Calculated properties

Crystal, Space group, System, Functional, Remark, Result
Ti5CoAl10 intermetallic, No. 99, -, PET-OMat-S (machine-learned potential), without LO-TO splitting, highest zone-center phonon frequency 372 cm-1
Ge2SbScTe5, No. 156, +1.5% (0001) biaxial strain, rev-vdW-DF2, -, lattice constant a 4.277 Å; lattice constant c 16.86 Å; density 5.908 g/cm³; mean distance to the nearest neighbour 2.947 Å; shortest distance from Te to its first shell of neighbours 2.900 Å; longest distance from Te to its first shell of neighbours 3.268 Å